Relaxed structures from a DFT study of AlH(CH3)2 adsorbed on Al/Ni-terminated NiAl(110) precovered with 2.4 acac per nm²

They can include metastable forms and reference structures, such as a clean host or a free molecule. Learned potentials proposed many of the starting structures, and made any amorphous part.

A slab (Al57C22H35Ni56O8), relaxed in rev-vdW-DF2 with the first 56 atoms held:
178
Lattice="14.112 0 0 -4.704 11.6418 0 0 0 27.5" pbc="T T F"
Ni 0 0 6
Ni 7.056 0 6
Al 4.704 0.832 6
Al 11.76 0.832 6
Ni 2.352 1.663 6
Ni 9.408 1.663 6
Al 0 2.495 6
Al 7.056 2.495 6
Ni 4.704 3.326 6
Ni 11.76 3.326 6
Al 2.352 4.158 6
Al 9.408 4.158 6
Ni 0 4.989 6
Ni 7.056 4.989 6
Al -2.352 5.821 6
Al 4.704 5.821 6
Ni 2.352 6.652 6
Ni 9.408 6.652 6
Al 0 7.484 6
Al 7.056 7.484 6
Ni -2.352 8.316 6
Ni 4.704 8.316 6
Al 2.352 9.147 6
Al 9.408 9.147 6
Ni 0 9.979 6
Ni 7.056 9.979 6
Al -2.352 10.81 6
Al 4.704 10.81 6
Ni 3.528 0 8.037
Ni 10.584 0 8.037
Al 1.176 0.832 8.037
Al 8.232 0.832 8.037
Ni 5.88 1.663 8.037
Ni 12.936 1.663 8.037
Al 3.528 2.495 8.037
Al 10.584 2.495 8.037
Ni 1.176 3.326 8.037
Ni 8.232 3.326 8.037
Al -1.176 4.158 8.037
Al 5.88 4.158 8.037
Ni 3.528 4.989 8.037
Ni 10.584 4.989 8.037
Al 1.176 5.821 8.037
Al 8.232 5.821 8.037
Ni -1.176 6.652 8.037
Ni 5.88 6.652 8.037
Al 3.528 7.484 8.037
Al 10.584 7.484 8.037
Ni 1.176 8.316 8.037
Ni 8.232 8.316 8.037
Al -1.176 9.147 8.037
Al 5.88 9.147 8.037
Ni -3.528 9.979 8.037
Ni 3.528 9.979 8.037
Al 1.176 10.81 8.037
Al 8.232 10.81 8.037
Al 11.76 0.828 10.044
Ni 2.365 1.663 10.025
Ni 9.395 1.687 10.017
Al -0.008 2.472 10.024
Al 7.072 2.509 10.045
Ni 7.043 4.975 10.038
Al 4.712 5.832 10.014
Ni 2.341 6.645 10.019
Ni 9.423 6.614 10.048
Al 7.065 7.484 10.036
Ni -2.332 8.305 10.047
Ni 4.73 8.337 10.046
Al 9.411 9.129 10.033
Al 2.367 9.153 10.017
Al -2.362 10.797 10.023
Al 4.706 10.819 10.042
Ni 2.338 11.638 10.047
Al 4.712 0.838 10.071
Ni 4.726 3.336 10.13
Ni 11.777 3.345 10.099
Al 2.353 4.149 10.065
Al 9.424 4.158 10.068
Ni -0.014 4.965 10.135
Al 11.742 5.791 10.059
Al 0.002 7.472 10.069
Ni 0.003 9.976 10.122
Ni 9.382 11.617 10.055
Ni 7.061 9.973 10.15
Ni 5.936 1.704 11.929
Ni 1.131 3.266 11.912
Ni 3.595 5.004 11.898
Ni -1.195 6.587 11.917
Ni 5.863 6.648 11.914
Ni 8.248 8.309 11.931
Ni 1.237 8.358 11.901
Ni -3.521 9.957 11.921
Ni 3.513 9.982 11.926
Ni -1.209 11.598 11.901
Ni 5.889 11.61 11.934
Ni 12.959 1.655 11.951
Ni 8.249 3.359 12.015
Al 10.604 2.401 12.118
Ni 10.626 4.901 12.129
Al 8.184 5.854 12.099
Al 3.541 7.485 12.133
Al 10.571 7.474 12.135
Al 1.181 0.802 12.15
Al 8.258 0.834 12.154
Al 3.522 2.461 12.318
Al 1.238 5.826 12.262
Al -1.173 9.092 12.358
Al 5.865 9.107 12.405
Al 1.191 10.841 12.398
Al 8.261 10.796 12.437
Al 5.931 4.178 12.521
Al -1.14 4.085 12.622
H 10.909 4.894 13.63
O 1.05 5.727 14.075
O 3.595 2.514 14.158
Al 9.209 4.218 14.187
O -1.137 9.08 14.201
O 5.875 9.24 14.246
O 1.046 10.904 14.242
O 8.295 10.773 14.284
O 5.762 4.335 14.369
O -1.123 4.024 14.509
H 1.359 8.265 14.822
H 3.481 10.134 14.941
H 1.105 2.766 15.014
H 8.267 6.625 14.969
H 8.509 1.922 15.128
H 10.274 1.963 15.09
H 5.571 6.875 15.09
H 5.883 1.692 15.24
C 3.167 3.153 15.19
C 0.713 6.279 15.184
C 5.575 10.01 15.233
C 9.381 2.569 15.316
C 5.011 4.843 15.286
H -3.571 9.406 15.254
C -1.472 9.714 15.269
C 0.439 11.346 15.286
C 8.917 5.829 15.36
C 7.768 11.209 15.371
H 9.906 6.292 15.527
H 13.444 1.43 15.563
C -1.096 4.626 15.645
H 2.552 7.241 15.627
C 1.48 7.49 15.602
C 3.807 4.274 15.728
C 1.894 2.644 15.78
C 4.181 9.897 15.766
C -0.75 10.795 15.797
C 6.475 10.908 15.818
C 5.478 6.125 15.898
C -2.721 9.228 15.94
C 5.792 0.869 15.971
H 1.99 1.563 15.96
C -0.304 5.739 15.976
H -2.661 8.137 16.081
H 3.977 8.857 16.061
C 13.328 0.509 16.16
H 0.221 0.078 16.279
H 6.816 0.6 16.271
H 8.528 5.51 16.343
H 6.484 6.006 16.322
H 9.393 2.823 16.391
H 11.977 3.002 16.588
H 11.093 4.529 16.561
H 3.316 4.756 16.573
H 1.158 7.887 16.574
H 3.998 10.566 16.616
H 1.601 3.165 16.701
C 12.093 4.085 16.702
H 4.792 6.491 16.673
H -1.134 11.237 16.717
H 6.135 11.427 16.714
H 5.231 1.216 16.848
H -2.911 9.718 16.904
H -0.462 6.18 16.96
H 12.906 0.753 17.143
H -1.675 4.331 17.715

A slab (Al57C22H35Ni56O8), relaxed in rev-vdW-DF2 with the first 56 atoms held:
178
Lattice="14.112 0 0 -4.704 11.6418 0 0 0 27.5" pbc="T T F"
Ni 0 0 6
Ni 7.056 0 6
Al 4.704 0.832 6
Al 11.76 0.832 6
Ni 2.352 1.663 6
Ni 9.408 1.663 6
Al 0 2.495 6
Al 7.056 2.495 6
Ni 4.704 3.326 6
Ni 11.76 3.326 6
Al 2.352 4.158 6
Al 9.408 4.158 6
Ni 0 4.989 6
Ni 7.056 4.989 6
Al -2.352 5.821 6
Al 4.704 5.821 6
Ni 2.352 6.652 6
Ni 9.408 6.652 6
Al 0 7.484 6
Al 7.056 7.484 6
Ni -2.352 8.316 6
Ni 4.704 8.316 6
Al 2.352 9.147 6
Al 9.408 9.147 6
Ni 0 9.979 6
Ni 7.056 9.979 6
Al -2.352 10.81 6
Al 4.704 10.81 6
Ni 3.528 0 8.037
Ni 10.584 0 8.037
Al 1.176 0.832 8.037
Al 8.232 0.832 8.037
Ni 5.88 1.663 8.037
Ni 12.936 1.663 8.037
Al 3.528 2.495 8.037
Al 10.584 2.495 8.037
Ni 1.176 3.326 8.037
Ni 8.232 3.326 8.037
Al -1.176 4.158 8.037
Al 5.88 4.158 8.037
Ni 3.528 4.989 8.037
Ni 10.584 4.989 8.037
Al 1.176 5.821 8.037
Al 8.232 5.821 8.037
Ni -1.176 6.652 8.037
Ni 5.88 6.652 8.037
Al 3.528 7.484 8.037
Al 10.584 7.484 8.037
Ni 1.176 8.316 8.037
Ni 8.232 8.316 8.037
Al -1.176 9.147 8.037
Al 5.88 9.147 8.037
Ni -3.528 9.979 8.037
Ni 3.528 9.979 8.037
Al 1.176 10.81 8.037
Al 8.232 10.81 8.037
Al 11.76 0.827 10.043
Ni 2.366 1.663 10.025
Ni 9.395 1.686 10.017
Al -0.008 2.472 10.025
Al 7.072 2.509 10.045
Ni 7.043 4.975 10.038
Al 4.712 5.831 10.014
Ni 2.342 6.644 10.019
Ni 9.423 6.614 10.047
Al 7.065 7.484 10.036
Ni -2.332 8.305 10.048
Ni 4.73 8.336 10.046
Al 9.411 9.129 10.033
Al 2.367 9.153 10.016
Al -2.361 10.796 10.023
Al 4.706 10.819 10.043
Ni 2.339 11.638 10.047
Al 4.712 0.837 10.071
Ni 4.726 3.335 10.131
Ni 11.778 3.344 10.1
Al 2.353 4.149 10.064
Al 9.424 4.157 10.068
Ni -0.014 4.965 10.136
Al 11.742 5.79 10.059
Al 0.002 7.472 10.069
Ni 0.003 9.976 10.122
Ni 9.382 11.617 10.055
Ni 7.061 9.973 10.15
Ni 5.935 1.703 11.929
Ni 12.958 1.653 11.95
Ni 1.134 3.266 11.911
Ni 3.594 5.003 11.898
Ni -1.194 6.587 11.917
Ni 5.863 6.649 11.914
Ni 8.248 8.309 11.931
Ni 1.237 8.357 11.901
Ni -3.521 9.957 11.921
Ni 3.512 9.981 11.926
Ni -1.208 11.598 11.901
Ni 5.89 11.61 11.934
Ni 8.25 3.359 12.015
Al 10.604 2.4 12.118
Ni 10.625 4.9 12.13
Al 8.184 5.853 12.099
Al 3.541 7.485 12.133
Al 10.571 7.474 12.135
Al 1.181 0.802 12.15
Al 8.258 0.833 12.154
Al 3.523 2.461 12.319
Al 1.238 5.826 12.264
Al -1.173 9.093 12.357
Al 5.865 9.107 12.402
Al 1.191 10.841 12.399
Al 8.261 10.796 12.44
Al 5.931 4.178 12.519
Al -1.139 4.084 12.614
H 10.91 4.889 13.63
O 1.052 5.729 14.077
O 3.597 2.514 14.159
Al 9.21 4.22 14.188
O -1.141 9.073 14.2
O 5.882 9.244 14.243
O 1.041 10.899 14.243
O 8.303 10.774 14.287
O 5.764 4.335 14.367
O -1.119 4.016 14.501
H 1.354 8.262 14.831
H 3.489 10.151 14.931
H 1.109 2.76 15.019
H 8.28 6.632 14.971
H 8.485 1.936 15.133
H 10.249 1.949 15.084
H 5.573 6.877 15.081
H 5.877 1.686 15.243
C 3.17 3.154 15.191
C 0.709 6.275 15.187
C 5.58 10.013 15.231
C 9.368 2.569 15.316
C 5.013 4.845 15.282
H -3.57 9.383 15.265
C -1.473 9.703 15.271
C 0.433 11.34 15.287
C 8.922 5.829 15.363
C 7.777 11.203 15.377
H 9.915 6.284 15.535
H 13.465 1.416 15.585
C -1.094 4.613 15.639
H 2.543 7.24 15.645
C 1.47 7.487 15.612
C 3.81 4.276 15.727
C 1.9 2.643 15.784
C 4.184 9.904 15.757
C -0.753 10.785 15.799
C 6.482 10.905 15.821
C 5.48 6.13 15.891
C -2.716 9.209 15.947
C 5.785 0.863 15.973
H 1.999 1.563 15.969
C -0.307 5.728 15.976
H 3.972 8.864 16.043
H -2.65 8.118 16.085
C 13.342 0.492 16.175
H 0.231 0.054 16.293
H 6.809 0.594 16.276
H 8.527 5.511 16.344
H 6.486 6.012 16.315
H 9.391 2.822 16.391
H 11.96 2.984 16.555
H 11.106 4.528 16.58
H 3.32 4.76 16.572
H 1.141 7.883 16.582
H 4.001 10.569 16.61
H 1.607 3.166 16.704
C 12.099 4.061 16.694
H 4.794 6.498 16.665
H -1.137 11.224 16.72
H 6.143 11.421 16.719
H 5.222 1.21 16.849
H -2.905 9.696 16.912
H -0.467 6.163 16.962
H 12.92 0.732 17.159
H -1.652 4.274 17.709

A slab (Al57C22H35Ni56O8), relaxed in rev-vdW-DF2 with the first 56 atoms held:
178
Lattice="14.112 0 0 -4.704 11.6418 0 0 0 27.5" pbc="T T F"
Ni 0 0 6
Ni 7.056 0 6
Al 4.704 0.832 6
Al 11.76 0.832 6
Ni 2.352 1.663 6
Ni 9.408 1.663 6
Al 0 2.495 6
Al 7.056 2.495 6
Ni 4.704 3.326 6
Ni 11.76 3.326 6
Al 2.352 4.158 6
Al 9.408 4.158 6
Ni 0 4.989 6
Ni 7.056 4.989 6
Al -2.352 5.821 6
Al 4.704 5.821 6
Ni 2.352 6.652 6
Ni 9.408 6.652 6
Al 0 7.484 6
Al 7.056 7.484 6
Ni -2.352 8.316 6
Ni 4.704 8.316 6
Al 2.352 9.147 6
Al 9.408 9.147 6
Ni 0 9.979 6
Ni 7.056 9.979 6
Al -2.352 10.81 6
Al 4.704 10.81 6
Ni 3.528 0 8.037
Ni 10.584 0 8.037
Al 1.176 0.832 8.037
Al 8.232 0.832 8.037
Ni 5.88 1.663 8.037
Ni 12.936 1.663 8.037
Al 3.528 2.495 8.037
Al 10.584 2.495 8.037
Ni 1.176 3.326 8.037
Ni 8.232 3.326 8.037
Al -1.176 4.158 8.037
Al 5.88 4.158 8.037
Ni 3.528 4.989 8.037
Ni 10.584 4.989 8.037
Al 1.176 5.821 8.037
Al 8.232 5.821 8.037
Ni -1.176 6.652 8.037
Ni 5.88 6.652 8.037
Al 3.528 7.484 8.037
Al 10.584 7.484 8.037
Ni 1.176 8.316 8.037
Ni 8.232 8.316 8.037
Al -1.176 9.147 8.037
Al 5.88 9.147 8.037
Ni -3.528 9.979 8.037
Ni 3.528 9.979 8.037
Al 1.176 10.81 8.037
Al 8.232 10.81 8.037
Al 4.692 0.83 10.018
Ni 2.323 1.657 10.028
Ni 9.427 1.677 10.029
Al -0.011 2.483 10.018
Al 7.058 2.498 10.032
Al 9.419 4.169 10.027
Ni -0.036 4.961 10.02
Al 11.751 5.824 10.027
Ni 9.384 6.649 10.05
Al 7.051 7.495 10.043
Ni -2.34 8.311 10.031
Al 9.405 9.138 10.029
Al 4.715 10.827 9.996
Al 11.758 0.834 10.062
Ni 11.764 3.334 10.111
Ni 4.705 3.357 10.102
Al 2.366 4.158 10.064
Ni 7.068 5.022 10.125
Al 4.701 5.81 10.064
Ni 2.383 6.634 10.097
Al 0.016 7.488 10.068
Ni 4.701 8.319 10.058
Al 2.345 9.147 10.073
Ni 7.073 9.989 10.067
Al -2.345 10.806 10.053
Ni 2.332 11.639 10.065
Ni 9.407 11.629 10.107
Ni 0.012 9.962 10.23
Ni 3.523 0.027 11.923
Ni 5.852 1.645 11.912
Ni 12.957 1.683 11.916
Ni 1.115 3.269 11.904
Ni 8.298 3.338 11.898
Ni 10.594 4.992 11.921
Ni -1.22 6.62 11.925
Ni 8.237 8.321 11.932
Ni -3.567 9.979 11.91
Ni 3.6 10.111 11.899
Ni 5.845 11.638 11.932
Al 1.117 5.753 12.04
Ni 5.85 6.683 11.981
Ni 1.187 8.299 12.022
Al 3.506 2.467 12.129
Ni 3.557 4.976 12.112
Al 8.225 0.9 12.157
Al 5.973 4.063 12.219
Al 10.57 7.486 12.157
Al 3.526 7.551 12.153
Al 5.883 9.148 12.17
Al -1.251 9.128 12.333
Al 10.586 2.483 12.42
Al 8.233 5.843 12.417
Al 8.189 10.826 12.379
Al 1.17 10.876 12.412
Al 1.175 0.827 12.461
Al -1.18 4.169 12.475
H 3.37 4.968 13.674
C 2.397 7.924 13.872
H 1.333 8.297 13.882
Al 4.942 5.909 14.038
O -1.044 9.352 14.141
O 5.94 4.319 14.224
O 8.287 10.829 14.222
O 1.249 0.782 14.313
O 10.743 2.519 14.272
O -1.093 4.209 14.334
O 8.368 5.733 14.288
O 1.316 10.871 14.264
H 2.954 8.693 14.424
H 2.355 7 14.47
H 5.517 1.802 14.955
H 8.185 8.263 15.028
H 10.493 0.025 15.064
C 6.488 3.654 15.247
C 11.332 1.956 15.268
C -0.79 3.473 15.345
H 1.317 3.629 15.314
C 8.602 4.994 15.305
H 10.712 5.109 15.289
H -1.382 6.963 15.291
C -0.722 8.976 15.325
C 8.814 10.27 15.253
C 1.412 0.129 15.404
C 1.313 10.426 15.47
H 3.508 0.386 15.589
C 7.733 3.96 15.749
C 12.554 2.393 15.803
C 5.635 2.554 15.764
H -2.604 8.115 15.839
C 8.101 9.065 15.788
C 10.62 0.779 15.863
C 4.845 6.625 15.877
H 4.541 7.682 15.905
C -1.534 7.865 15.915
H 7.025 9.273 15.894
H 3.397 10.383 15.919
C -4.12 10.73 15.859
H 4.624 2.94 15.974
C 0.497 3.833 16.028
C 9.892 5.25 16.018
C 0.361 9.545 16.014
H 7.336 0.302 16.205
C 2.611 0.536 16.213
H 9.608 1.085 16.171
H 0.521 4.914 16.234
H 9.933 6.302 16.344
H 5.843 6.55 16.342
C 2.482 10.861 16.311
H 2.553 1.612 16.437
H 4.141 6.058 16.51
H 8.072 3.375 16.606
H 11.155 0.339 16.715
H 12.938 1.843 16.663
H 6.046 2.081 16.664
H 8.512 8.712 16.743
H -3.82 10.238 16.785
H 10.046 4.59 16.88
H 0.664 3.27 16.956
H -1.267 7.644 16.957
H 0.528 9.215 17.039
H -1.99 11.611 17.146
H 2.367 10.597 17.37

A slab (Al57C22H35Ni56O8), relaxed in rev-vdW-DF2 with the first 56 atoms held:
178
Lattice="14.112 0 0 -4.704 11.6418 0 0 0 27.5" pbc="T T F"
Ni 0 0 6
Ni 7.056 0 6
Al 4.704 0.832 6
Al 11.76 0.832 6
Ni 2.352 1.663 6
Ni 9.408 1.663 6
Al 0 2.495 6
Al 7.056 2.495 6
Ni 4.704 3.326 6
Ni 11.76 3.326 6
Al 2.352 4.158 6
Al 9.408 4.158 6
Ni 0 4.989 6
Ni 7.056 4.989 6
Al -2.352 5.821 6
Al 4.704 5.821 6
Ni 2.352 6.652 6
Ni 9.408 6.652 6
Al 0 7.484 6
Al 7.056 7.484 6
Ni -2.352 8.316 6
Ni 4.704 8.316 6
Al 2.352 9.147 6
Al 9.408 9.147 6
Ni 0 9.979 6
Ni 7.056 9.979 6
Al -2.352 10.81 6
Al 4.704 10.81 6
Ni 3.528 0 8.037
Ni 10.584 0 8.037
Al 1.176 0.832 8.037
Al 8.232 0.832 8.037
Ni 5.88 1.663 8.037
Ni 12.936 1.663 8.037
Al 3.528 2.495 8.037
Al 10.584 2.495 8.037
Ni 1.176 3.326 8.037
Ni 8.232 3.326 8.037
Al -1.176 4.158 8.037
Al 5.88 4.158 8.037
Ni 3.528 4.989 8.037
Ni 10.584 4.989 8.037
Al 1.176 5.821 8.037
Al 8.232 5.821 8.037
Ni -1.176 6.652 8.037
Ni 5.88 6.652 8.037
Al 3.528 7.484 8.037
Al 10.584 7.484 8.037
Ni 1.176 8.316 8.037
Ni 8.232 8.316 8.037
Al -1.176 9.147 8.037
Al 5.88 9.147 8.037
Ni -3.528 9.979 8.037
Ni 3.528 9.979 8.037
Al 1.176 10.81 8.037
Al 8.232 10.81 8.037
Al 4.693 0.829 10.017
Ni 2.324 1.656 10.028
Ni 9.427 1.676 10.03
Al -0.01 2.482 10.019
Al 7.059 2.497 10.033
Al 9.42 4.168 10.027
Ni -0.035 4.96 10.019
Al 11.751 5.823 10.027
Ni 9.385 6.648 10.049
Al 7.052 7.494 10.043
Ni -2.339 8.31 10.031
Al 9.405 9.137 10.028
Al 4.716 10.826 9.996
Al 11.758 0.833 10.06
Ni 11.765 3.333 10.111
Ni 4.706 3.356 10.103
Al 2.367 4.157 10.063
Ni 7.069 5.02 10.125
Al 4.702 5.809 10.064
Ni 2.384 6.633 10.097
Al 0.017 7.487 10.068
Ni 4.702 8.318 10.058
Al 2.346 9.146 10.072
Ni 7.074 9.988 10.068
Al -2.344 10.805 10.054
Ni 2.333 11.638 10.064
Ni 9.408 11.627 10.107
Ni 0.014 9.961 10.229
Ni 3.528 0.026 11.922
Ni 5.853 1.642 11.912
Ni 12.954 1.679 11.915
Ni 1.117 3.268 11.903
Ni 8.299 3.337 11.898
Ni 10.593 4.99 11.921
Ni -1.219 6.618 11.925
Ni 8.238 8.319 11.931
Ni -3.568 9.975 11.909
Ni 3.6 10.109 11.899
Ni 5.848 11.638 11.932
Al 1.118 5.752 12.039
Ni 5.852 6.68 11.982
Ni 1.189 8.299 12.022
Al 3.507 2.465 12.129
Ni 3.558 4.974 12.111
Al 8.225 0.898 12.156
Al 5.974 4.06 12.219
Al 3.528 7.548 12.152
Al 10.57 7.484 12.157
Al 5.883 9.146 12.169
Al -1.25 9.127 12.331
Al 1.177 0.825 12.448
Al 10.587 2.482 12.423
Al 8.234 5.841 12.418
Al 8.191 10.824 12.384
Al 1.172 10.873 12.418
Al -1.179 4.168 12.47
H 3.37 4.965 13.672
C 2.4 7.918 13.87
H 1.337 8.294 13.879
Al 4.943 5.904 14.038
O -1.041 9.35 14.141
O 5.938 4.312 14.225
O 8.268 10.802 14.229
O 1.224 0.761 14.3
O 10.731 2.507 14.277
O -1.104 4.195 14.33
O 8.364 5.729 14.289
O 1.319 10.867 14.272
H 2.958 8.687 14.424
H 2.355 6.994 14.467
H 5.522 1.792 14.95
H 10.482 0.014 15.075
H 8.162 8.244 15.051
H 1.322 3.565 15.248
C 6.488 3.646 15.245
H -1.347 6.933 15.244
C 11.326 1.943 15.268
C -0.784 3.446 15.327
C 8.602 4.986 15.303
H 10.712 5.097 15.279
C -0.708 8.952 15.315
C 8.808 10.248 15.255
C 1.416 0.096 15.379
H 3.514 0.348 15.504
C 1.317 10.411 15.474
C 7.734 3.951 15.746
C 12.557 2.37 15.79
C 5.638 2.543 15.76
H -2.579 8.06 15.82
C 8.092 9.051 15.807
C -4.113 10.698 15.843
C 10.613 0.772 15.871
C 4.84 6.618 15.877
H 4.558 7.681 15.903
C -1.506 7.821 15.887
H 7.019 9.268 15.924
H 3.4 10.368 15.932
H 4.626 2.925 15.972
C 0.523 3.783 15.983
C 9.894 5.239 16.012
C 0.373 9.518 16.009
H 7.339 0.287 16.213
C 2.637 0.489 16.158
H 9.602 1.082 16.18
H 0.571 4.863 16.189
H 9.938 6.289 16.34
C 2.484 10.847 16.32
H 2.587 1.562 16.401
H 5.83 6.521 16.355
H 4.115 6.065 16.5
H 12.95 1.812 16.64
H 8.074 3.364 16.601
H 11.148 0.334 16.723
H 6.051 2.069 16.659
H 8.511 8.701 16.759
H -3.799 10.2 16.76
H 0.701 3.214 16.904
H 10.051 4.576 16.872
H -1.232 7.583 16.923
H 0.546 9.174 17.029
H -1.936 11.549 17.079
H 2.364 10.583 17.378

A slab (Al57C22H35Ni56O8), relaxed in rev-vdW-DF2 with the first 56 atoms held:
178
Lattice="14.112 0 0 -4.704 11.6418 0 0 0 27.5" pbc="T T F"
Ni 0 0 6
Ni 7.056 0 6
Al 4.704 0.832 6
Al 11.76 0.832 6
Ni 2.352 1.663 6
Ni 9.408 1.663 6
Al 0 2.495 6
Al 7.056 2.495 6
Ni 4.704 3.326 6
Ni 11.76 3.326 6
Al 2.352 4.158 6
Al 9.408 4.158 6
Ni 0 4.989 6
Ni 7.056 4.989 6
Al -2.352 5.821 6
Al 4.704 5.821 6
Ni 2.352 6.652 6
Ni 9.408 6.652 6
Al 0 7.484 6
Al 7.056 7.484 6
Ni -2.352 8.316 6
Ni 4.704 8.316 6
Al 2.352 9.147 6
Al 9.408 9.147 6
Ni 0 9.979 6
Ni 7.056 9.979 6
Al -2.352 10.81 6
Al 4.704 10.81 6
Ni 3.528 0 8.037
Ni 10.584 0 8.037
Al 1.176 0.832 8.037
Al 8.232 0.832 8.037
Ni 5.88 1.663 8.037
Ni 12.936 1.663 8.037
Al 3.528 2.495 8.037
Al 10.584 2.495 8.037
Ni 1.176 3.326 8.037
Ni 8.232 3.326 8.037
Al -1.176 4.158 8.037
Al 5.88 4.158 8.037
Ni 3.528 4.989 8.037
Ni 10.584 4.989 8.037
Al 1.176 5.821 8.037
Al 8.232 5.821 8.037
Ni -1.176 6.652 8.037
Ni 5.88 6.652 8.037
Al 3.528 7.484 8.037
Al 10.584 7.484 8.037
Ni 1.176 8.316 8.037
Ni 8.232 8.316 8.037
Al -1.176 9.147 8.037
Al 5.88 9.147 8.037
Ni -3.528 9.979 8.037
Ni 3.528 9.979 8.037
Al 1.176 10.81 8.037
Al 8.232 10.81 8.037
Ni 2.371 1.68 10.03
Ni 9.42 1.678 10.034
Al 0.01 2.492 10.03
Al 7.058 2.487 10.035
Al 2.355 4.161 10.046
Al 9.409 4.16 10.044
Al -2.352 5.825 10.045
Al 4.702 5.822 10.042
Ni 2.352 6.654 9.996
Ni 9.408 6.653 9.991
Al 0.007 7.483 10.046
Al 7.062 7.481 10.05
Al 2.347 9.14 10.045
Al 9.407 9.141 10.041
Al -2.354 10.814 10.038
Al 4.694 10.809 10.036
Ni 2.335 11.623 10.032
Ni 9.394 11.625 10.041
Al 4.706 0.831 10.053
Al 11.762 0.832 10.052
Ni 4.708 3.327 10.146
Ni 11.766 3.331 10.141
Ni -0.019 4.977 10.058
Ni 7.034 4.972 10.06
Ni -2.329 8.331 10.056
Ni 4.722 8.327 10.058
Ni -0.002 9.976 10.145
Ni 7.052 9.975 10.148
Ni 5.898 1.66 11.927
Ni 12.965 1.675 11.911
Ni 1.179 3.318 11.926
Ni 8.229 3.316 11.922
Ni 3.534 4.99 11.929
Ni 10.584 4.99 11.924
Ni 5.882 6.642 11.93
Ni -1.165 6.653 11.931
Ni 1.181 8.312 11.946
Ni 8.251 8.314 11.939
Ni -3.533 9.97 11.924
Ni 3.514 9.965 11.93
Ni -1.175 11.63 11.922
Ni 5.865 11.634 11.907
Al 1.193 0.826 12.143
Al 8.232 0.819 12.147
Al 1.2 5.827 12.162
Al 8.255 5.828 12.155
Al 3.515 7.464 12.167
Al 10.574 7.463 12.158
Al 3.523 2.46 12.416
Al 10.577 2.463 12.393
Al -1.142 4.162 12.401
Al 5.911 4.153 12.42
Al -1.193 9.113 12.402
Al 5.865 9.113 12.38
Al 1.201 10.818 12.432
Al 8.251 10.822 12.407
O 10.555 2.544 14.238
O -1.253 4.165 14.245
O 5.982 9.268 14.209
O 8.224 10.995 14.248
O 3.578 2.627 14.262
O 5.912 4.245 14.273
O -1.212 9.209 14.268
O 1.058 10.813 14.3
H -3.637 10.218 14.899
H 1.124 3.37 15.025
H -1.173 6.745 14.977
H 3.485 9.989 14.952
H 5.932 1.674 15.074
H 6.073 6.794 15.101
H 13.134 1.794 15.234
H 8.123 3.177 15.161
C 10.234 3.282 15.241
C 3.228 3.417 15.219
C -1.864 4.766 15.21
C 5.297 4.833 15.242
C -1.586 9.934 15.249
C 5.586 10.012 15.185
C 0.497 11.355 15.309
C 7.606 11.488 15.263
C 11.01 4.349 15.718
C 4.023 4.467 15.702
C 4.228 9.714 15.728
C -3.001 9.793 15.701
C 6.353 11.054 15.72
C 1.878 3.163 15.81
C -1.178 5.967 15.767
H 1.292 8.128 15.809
H -3.271 8.729 15.778
C 5.875 0.919 15.88
C 8.925 2.953 15.89
C 6.02 5.989 15.86
H 4.112 8.632 15.881
C -0.721 10.879 15.873
C 13.013 0.97 15.959
H -0.121 5.739 15.964
H 8.879 1.871 16.085
H 1.78 2.096 16.06
H 7.06 5.708 16.082
H 6.91 0.66 16.152
H -0.089 0.646 16.251
H 3.617 5.046 16.531
H 10.618 4.901 16.572
H -1.178 11.52 16.632
H 5.942 11.573 16.585
H 1.67 3.78 16.694
H -1.654 6.369 16.67
H -3.199 10.298 16.653
H 4.005 10.254 16.657
H 5.357 1.337 16.751
H 12.472 1.333 16.842
H 8.749 3.513 16.817
H 5.529 6.369 16.764
C 1.31 8.17 16.912
H 2.345 8.382 17.221
H 1.067 7.16 17.28
Al 0.062 9.485 17.7
H -1.416 8.957 18.069
H 1.766 11.295 18.536
C 0.81 10.878 18.892
H 4.83 0.079 19.079
H 1.014 10.419 19.876
